{"compound": "Ti3Si2", "space_group": "P4/mbm", "system": "neutral N interstitial, 30-atom cell", "method": "DFT-r2SCAN", "largest shift of a host atom [Å]": 0.214}